Calculated properties

Within r2SCAN+rVV10, HfO2 (polar orthorhombic Pca2₁) doped with Bi on 6.25% of the cation sublattice and charge-balanced by vacancies on 1.56% of O sites (0 GPa, one Hf30Bi2O63 quasirandom supercell, spatially uniform +P to −P switching, cross-plane oxygen motion through Pbcm) (remark: not checked against measurements) is found to have a ferroelectric switching energy barrier of 158.7 meV per formula unit, an energy difference between the reversed and initial states at fixed dopant positions of 1.6 meV per formula unit and a switched charge density along c divided by two (Ps) of 67.6 μC/cm².

Within harmonic transition-state theory on optB88-vdW//rev-vdW-DF2, dissociation of adsorbed SiF2I into SiF2* and I* on Si-terminated t-WSi2(112) (tetragonal) (remark: the same calculation in rev-vdW-DF2 missed its lab check on barriers; the saddle has no imaginary mode on a rigid slab; the surface itself rearranges) is found to have a log10 of the forward rate constant in s⁻¹ at 200 °C of 10.6, a log10 of the forward rate constant in s⁻¹ at 300 °C of 10.9, a log10 of the forward rate constant in s⁻¹ at 400 °C of 11.1 and a log10 of the backward rate constant in site⁻¹ s⁻¹ at 300 °C and unit coverages of 8.1.

a zero-bias junction of w-Ga0.67Sc0.33N(0001) with Nb-terminated NbN(111) on both sides (film thickness 8 cation layers, ordered zigzag chains of the minor cation, B1-NbN constrained to the film's in-plane lattice, abrupt junctions, one domain, polarization towards the junction considered) was studied in r2SCAN+rVV10 (remark: not checked against measurements; the electrode is strained by up to 6.2%), where its number of contacts from film Sc to electrode Nb, normalized by interface area equals 10.6 per nm², its shortest Sc(film)–Nb(electrode) distance equals 3.10 Å and its mean contact distance d(Sc_film–Nb_electrode) equals 3.18 Å.

the gas-phase reaction InH2(OEt) → InH3 + MeCHO was studied in transition-state theory on r2SCAN-D4//PBE0-D3(BJ) (remark: not checked against measurements; the saddle lies below the separated products), where its log10 k_uni (s⁻¹) in the high-pressure limit at 200 °C equals 2.4, its log10 k_uni (s⁻¹) in the high-pressure limit at 300 °C equals 4.2 and its log10 k_uni (s⁻¹) in the high-pressure limit at 400 °C equals 5.6.

Within optB88-vdW//rev-vdW-DF2, TiNF2(ads) → TiNF(ads) + F(ads) on TiN(100) with mixed N/Ti termination (remark: this method puts whole depositions too far uphill) is found to have a ΔE_rxn (species adsorbed separately) of 1.15 eV.

Within harmonic transition-state theory on RPBE//rev-vdW-DF2, the decomposition of surface-bound CHNH2 to surface-bound NH2 and CH on silicon-terminated NbSi2(10-12) (remark: the surface itself rearranges) is found to have a log10 of the forward rate constant in s⁻¹ at 200 °C of 4.3, a log10 of the forward rate constant in s⁻¹ at 300 °C of 5.9 and a log10 of the forward rate constant in s⁻¹ at 400 °C of 7.0.

A Zn atom (bonded to 3 O; to 4 O without the defect; 3.86 Å from the defect) at interstitial H (charge -1; as a hydroxyl; nearest metals Ga at 2.4 Å, Zn at 2.5 Å, Zn at 2.5 Å, In at 2.6 Å and In at 3.1 Å) in low-density a-InGaZnO4 model with ρ = 5.24 g·cm⁻³ was studied in r2SCAN meta-GGA (remark: not checked against measurements; a learned potential made the glass; metals trap two of the electrons, and in HSE06 such forms are almost never as stable as charge +1; includes a lasting rearrangement of the glass; without the cell's charged background, about 0.2 eV higher per unit of positive charge; with the core hole its sign may differ), where its Zn 1s binding energy shift in the initial-state approximation, relative to the Zn mean in the pristine film equals 0.79 eV and its initial-state Zn 1s core-level binding energy shift relative to the same atom in the defect-free structure equals 0.68 eV.

Within CCSD(T)//ωB97X-D3(BJ), the gas-phase dipolar dissociation e⁻ + GaH → Ga⁺ + H⁻ + e⁻ (remark: not checked against measurements) is found to have a 0 K thermochemical limit for the reaction of 8.06 eV.

The Ti-H pair (Ti on Al's site and interstitial H) in CuAl2 (I4/mcm) (θ phase structure, 96-site supercell) was studied in r2SCAN meta-GGA (remark: not checked against measurements; the interaction reaches far, so further shells and periodic images may matter), where its binding energy of the lowest-energy configuration found (positive = attractive) equals 0.172 eV.

An O atom (in C2CoNO3; bonded to C, and to Ru of the surface) of reacted Co(CO)3(NO) (split into C2CoNO3 (on Al and Ru) and CO (on Ru)) on pristine RuAl (110) facet (adsorption density 1.00 nm⁻²) was studied in RPBE ΔSCF on r2SCAN+rVV10 geometries (remark: its lab check passed, but had no case like this; other products may be lower), where its BE(O 1s) relative to the Fermi edge with single-line experimental calibration equals 530.90 eV.

Within r2SCAN with HSE06 band edges, C on Al's site in MgAl2O4 spinel (Fd-3m) (remark: such peaks were too low in GaN; this method missed its lab check on levels) is found to have a luminescence band maximum for radiative capture of a hole by the defect with charge 0 of 2.04 eV.

Within r2SCAN meta-GGA, an O atom (of a hydroxyl; neighbours In at 2.20 Å (which has 6 O), In at 2.21 Å (5 O), In at 2.36 Å (5 O); H at 0.989 Å; 0.99 Å from the defect) at interstitial H (charge -1; as a hydroxyl; nearest metals In at 2.2 Å, In at 2.4 Å, In at 2.5 Å, In at 3.0 Å and In at 3.4 Å) in a-In2O3 (remark: not checked against measurements; a learned potential made the glass; it may ionize in a larger cell; metals trap two of the electrons, and in HSE06 such forms are almost never as stable as charge +1; without the cell's charged background, about 0.2 eV higher per unit of positive charge; with the core hole its sign may differ) is found to have an O 1s binding energy shift in the initial-state approximation, relative to the O mean in the pristine film of 0.73 eV and an initial-state O 1s core-level binding energy shift relative to the same atom in the defect-free structure of 0.51 eV.

Within HSE06 hybrid DFT, a substitutional carbon impurity at the oxygen site (CO) in monoclinic ZrO2 (charge +3, spin 1/2, on the O site with 3 Zr at a mean 2.09 Å, about C1 symmetry, nucleus: Zr with 7 O at 2.09 to 2.23 Å, 2.92 Å from the atom with the most spin) is found to have a CQ(⁹¹Zr) of 26.7 MHz, an EFG asymmetry parameter η of 0.53, a net spin within the atom's Voronoi cell of 0.009 electrons, a s-orbital spin population in the atom's PAW sphere of 0.002 electrons, a net p-electron spin within the atom's projector augmented-wave sphere of 0.001 electrons and a d-orbital spin population in the atom's PAW sphere of 0.005 electrons.

Within B2GP-PLYP-D3(BJ)//ωB97X-D3(BJ), gaseous In(OH)3 (name: trihydroxoindium) (remark: not checked against measurements) is found to have a vertical ionisation energy (VIE) of 11.42 eV, an adiabatic IE of 10.23 eV, an EA_vert of 0.48 eV, an electron affinity E(optimized neutral) − E(optimized anion) of 1.30 eV and a negative-ion vertical detachment energy of 2.47 eV.

Within ωB97M-V//ωB97X-D3(BJ), the gas-phase dissociative electron attachment e⁻ + IrMeCl → IrCl⁻ + CH3 (remark: not checked against measurements; a ground state's spin is unsure) is found to have a 0 K thermochemical limit for the reaction of 0.84 eV.

Within B3LYP-D4/C-PCM, the aqueous cleavage of the Ga-O bond of Ga(OH)2(H2O)-OSn(OH)3 (a cluster model of an oxide of In, Ga, Zn or Sn, such as IGZO or ITO) by HF2⁻ (3 further explicit waters, etchant at 1 mol/L, a path on which the metal first binds the new group) (remark: this method missed its lab check; the metal has fewer neighbors than in many solids, so may react far more easily than its film; the metal may hold too few waters; ωB97M-V's barriers on metals are below measured ones; forms with a further bridge, which can be much lower, were left out) is found to have a ΔG(lower → upper point) at T = 25 °C using the barrier-determining pair from ωB97M-V of 19.3 kJ mol⁻¹.